Computed values

crystal, space group, system, method, remark, result
amorphous indium zinc oxide with an atomic In:Zn ratio of 1:3, -, "O atom (bonded to 2 In and 2 Zn at 2.01 to 2.13 Å), melt-quench model no. 3, without defects", LAK on r2SCAN geometries, such values missed their lab check; a learned potential made the glass, quadrupole coupling C_Q of ¹⁷O 2.79 MHz
isolated Ga⁰–Pd⁰ atom pair, -, "lowest state found, classical two-body scattering using the repulsive portion of V(R), COM collision energy", scalar-relativistic ωB97M-V, not checked against measurements, momentum-transfer cross section (at 100 eV) 4.33 Å²; momentum-transfer cross section (at 300 eV) 2.77 Å²; momentum-transfer cross section (at 1000 eV) 1.49 Å²; momentum-transfer cross section (at 3000 eV) 0.805 Å²
Si(111) surface with each topmost Si atom bonded to one H atom, -, "etch step (*Si)GeCl3 → *SiCl + GeCl2(g) (GeCl2 leaving), cell area 1.15 nm²", r2SCAN+rVV10, "its k-points omit Γ, so the gap may be too wide", "highest occupied level of the slab (before the step, relative to vacuum) -5.73 eV; lowest unoccupied level of the slab (before the step, relative to vacuum) -4.30 eV; highest occupied level of the slab (after the step, with any gaseous product gone, relative to vacuum) -5.25 eV"
amorphous In2O3, -, "In atom (bonded to 5 O; 2.42 Å from the defect) at interstitial H (charge -1; as a hydroxyl; nearest metals In at 2.2 Å, In at 2.4 Å, In at 2.5 Å, In at 3.0 Å and In at 3.4 Å)", HSE06 on r2SCAN geometries, "such values missed their lab check, which had only other elements; a learned potential made the glass; it may ionize in a larger cell; metals trap two of the electrons, and in HSE06 such forms are almost never as stable as charge +1", quadrupole coupling C_Q of ¹¹⁵In -258 MHz
underdense amorphous InGaZnO4 of density 4.75 g/cm³, -, "O atom (neighbours Zn at 1.90 Å (which has 4 O), In at 2.07 Å (4 O), In at 2.08 Å (5 O); 2.93 Å from the defect) at interstitial H (charge -1; as H on metal; nearest metals In at 1.8 Å, Ga at 3.0 Å, Ga at 3.0 Å, In at 3.0 Å and Zn at 3.1 Å)", r2SCAN ΔSCF, "not checked against measurements; a learned potential made the glass; usually not the lowest form at this charge; without the cell's charged background, about 0.2 eV higher per unit of positive charge", core-level O 1s binding-energy shift (relative to its element's mean in the defect-free film) -0.59 eV
an isolated pair of neutral C and Sn atoms, -, "lowest electronic state found, relative to the separate atoms", scalar-relativistic PBE0, not checked against measurements, interaction energy (1.6 Å apart) -0.200 eV; interaction energy (1.8 Å apart) -2.662 eV
amorphous SiO2 with 4.1 OH per nm², -, "band of the bend of OH bonded to Si (mixed with the Si-O stretch of OH bonded to Si; 3 modes per cell) at the reacting site after the step O-H* + O-HfCl3* → (O)2HfCl2* + HCl (earlier: HfCl4 binds at O-H and loses Cl as HCl), 1.5 nm² cell", GGA-PBEsol, "not checked against measurements; one small patch, and a learned potential made the glass; the product may have lower forms; less sure, as it couples to atoms that were held", "infrared intensity (per cell, field normal to the surface) 82 km/mol"
unsupported (011) nanosheet comprising 8 cationic layers of orthorhombic Pca21-ZrO2, -, "c as the polar axis, uptake of 1 HCl per surface in a 38 Å² cell", r2SCAN+rVV10, not checked against measurements; it may have no barrier to the lower form; only metastable, effective coordination number in cation layer 7 (counted from the polarization's positive face) 6.3; effective coordination number in cation layer 8 (counted from the polarization's positive face) 5.8
reaction GeF2Br2(g) + e⁻ → GeF2Br(g) + Br⁻(g), -, -, CCSD(T)//ωB97X-D3(BJ), not checked against measurements, thermochemical threshold energy at 0 K 0.06 eV
Mo2C, "Pbcn, no. 60", "neutral Mo monovacancy, Mo chemical potential set to that of the pure element", r²SCAN, not checked against measurements, defect formation energy 2.50 eV
gaseous MoO2(Me-amd), -, "name: (N,N'-dimethylacetamidinato)dioxomolybdenum", ωB97M-V//ωB97X-D3(BJ), not checked against measurements, vertical ionization energy 7.78 eV; adiabatic ionization energy 7.39 eV; vertical electron affinity 0.73 eV; adiabatic electron affinity 1.11 eV; anion vertical detachment energy 1.41 eV
a regular Al-O bond near the interface of amorphous Al2O3 on β-Ga2O3(-201), -, "1.7 Å into the amorphous Al2O3 from interface 1, total charge 0, reaction: among the atoms of Al-O + H2, a step that breaks Al-O and forms Al-H", HISS, one path at one site in one model; an end point may not be fully relaxed; the path dips below its start; not checked against measurements, reaction energy (final less initial state) -0.30 eV
isolated V⁰–Au⁰ atom pair, -, "lowest potential curve found, separated-atom asymptote set to zero", scalar-relativistic CCSD(T), "not checked against measurements; less sure, as one determinant describes the pair poorly", interaction energy (1.5 Å apart) 15.48 eV
HfZrO4, Pc, "vacancy of Hf next to a vacancy of O, polar orthorhombic phase, Hf and Zr in alternate (001) planes, charge -1, spin 1/2, on the O site with 2 Hf and 1 Zr at a mean 2.11 Å, about C1 symmetry, nucleus: Zr with 7 O at 2.04 to 2.29 Å, 2.1 Å from the atom with the most spin", DD-PBE0 on HSE06 geometries, this charge is never the stable one, quadrupole coupling eQVzz/h of ⁹¹Zr -25.7 MHz; net spin on the atom (in its Voronoi cell) -0.015 electrons
GaAl7N8, Cm, "interstitial Ru, an ordered alloy", r2SCAN with HSE06 band edges, a lower state may be missing; less sure for a partly filled d or f shell; a charge may not be stable; the host's gap may be too narrow, transition level above valence band (+1/0) 3.52 eV; transition level below conduction band (+1/0) 1.71 eV
Si vacancy with added 4 H near the interface of SiO2 on the polar faces of 4H-SiC, -, "d = 3.2 Å into 4H-SiC, interface 1: SiO2/Si-face 4H-SiC(0001)", r²SCAN, one site in one model; the defect moves or rebonds away from this site; not checked against measurements, binding energy (positive if bound) relative to 4 free H atoms (charge 0 before and after) 16.22 eV; binding energy (positive if bound) relative to 4 free H atoms (Fermi level at the VBM of 4H-SiC) 13.83 eV